Task: estimate the PET-OMat-S (machine-learned potential) result for CrMn2Sn (space group F-43m, No. 216).
Answer: formation energy per atom 0.19 eV per atom

Task: estimate the hybrid DFT (HSE06) result for Sc2CuIn (space group P4/mmm) (on the lattice of Sc2AuIn).
Answer: calculated bandgap 0.00 eV

Task: estimate the r2SCAN+D4 result for Ag3K3P2 (space group R-3m, No. 166).
Answer: formation energy per atom -0.37 eV per atom

Q: What does Stillinger-Weber (force field) give for CdS4Zn3 (space group P63mc, No. 186)?
A: The volume per atom is 21.0 A^3/atom.

Task: estimate the DFT (r2SCAN) result for calcium zinc oxysulfide (CaZnOS) (space group P63mc, No. 186).
Answer: formation energy per atom -2.11 eV per atom

Task: estimate the DFT-PBEsol result for S3Se4Sn2TeTi2 (space group P1, No. 1).
Answer: average electron effective mass 0.61 m0

Task: estimate the hybrid DFT (HSE06) result for AgInSnO4 (space group I-4).
Answer: average electron effective mass 0.31 m0

Q: What does DFT-PBEsol give for Al5As7Ga2 (space group R3m, No. 160)?
A: The harmonic average of the effective mass of holes over crystal directions is 0.199 m0, the Hill shear modulus is 40.57 GPa, the Young's modulus E in the Hill approximation is 102.3 GPa, the Poisson's ratio (Hill) is 0.261 and the empirical Vickers hardness estimate is 6.126 GPa.

Q: What does LDA+SOC give for KLuPo2 (space group P63/mmc, No. 194)?
A: The calculated minimum direct band gap is 0.414 eV.

Task: estimate the DFT-PBEsol result for CdMn2O6Ti (space group R3, No. 146).
Answer: calculated bandgap 0.31 eV

Q: What does hybrid DFT (HSE06) give for Al2InMn (space group I4/mmm, No. 139)?
A: The softest optical mode frequency at q = 0 (negative if unstable) is 100.3 cm-1.

Q: What does DFT-PBEsol give for Au4KRbTe4Tl2 (space group C2/m, No. 12)?
A: The volume per atom is 30.2 A^3/atom.

Task: estimate the DFT-PBEsol result for AlMo4 (space group I4/m, No. 87).
Answer: density of electronic states g(E) within roughly 0.2 eV on either side of the Fermi level 0.561 states/eV per atom, Hill shear modulus 113.3 GPa, Young's modulus E in the Hill approximation 293.1 GPa, C11 382.2 GPa, C12 150.5 GPa and C13 169.8 GPa

Q: What does PET-MAD-S 1.6 (machine-learned potential) give for sodium diselenide (NaSe) (space group Immm, No. 71)?
A: The volume per atom is 25.5 A^3/atom.

Q: What does DFT (r2SCAN) give for Ga2In4N3As3 (space group Pmm2)?
A: The formation energy per atom is -0.11 eV per atom.

Q: What does HISS+SOC give for LiCu2VSe4 (space group P-42m)?
A: The C33 is 34.08 GPa, the C44 is 5.15 GPa and the Poisson's ratio (Hill) is 0.275.

Task: estimate the DFT-PBEsol result for MoN2Zn (space group P63/mmc, No. 194).
Answer: softest optical mode frequency at q = 0 (negative if unstable) 67.09 cm-1, ⟨ε∞⟩ 14.16 and n∞ (orientational average) 3.764

Task: estimate the PET-OMat-S (machine-learned potential) result for KNa2P (space group Pmmn).
Answer: Hill shear modulus 9.78 GPa, Young's modulus E in the Hill approximation 24.27 GPa, Poisson's ratio (Hill) 0.241, polycrystalline P-wave velocity 4.134 km/s, aggregate shear-wave velocity VS 2.416 km/s and ΘD (elastic) 260.4 K

Q: What does DFT-PBEsol give for FeSi-type RuSi (space group P213) (-1% uniaxial strain along [110])?
A: The strain energy is 1.235 meV atom⁻¹ and the σ_uniaxial (tensile > 0) is -3.096 GPa.

Task: estimate the HISS result for barium fluorosilicate (BaSiF6) (space group R-3m, No. 166).
Answer: softest optical mode frequency at q = 0 (negative if unstable) 31.83 cm-1

Task: estimate the optPBE-vdW result for Al2Ir3Ta (space group P4/mmm, No. 123).
Answer: formation energy per atom -0.88 eV per atom

Task: estimate the SevenNet-0 (machine-learned potential) result for Mg2SiTe2Se2 (space group Fmm2) (remark: doubtful: it relaxed to a cell whose proportions differ from the given one's by over 8%).
Answer: formation energy per atom -0.71 eV per atom

Task: estimate the PET-MAD-S 1.6 (machine-learned potential) result for Au4CaMg3 (space group P4/mmm, No. 123) (remark: without LO-TO splitting).
Answer: ω_max(Γ) 262 cm-1

Task: estimate the hybrid DFT (HSE06) result for InGa5As6 (space group P31m) (+3% uniaxial strain along [11-20], other dimensions held) (remark: without LO-TO splitting).
Answer: ω_max(Γ) 260 cm-1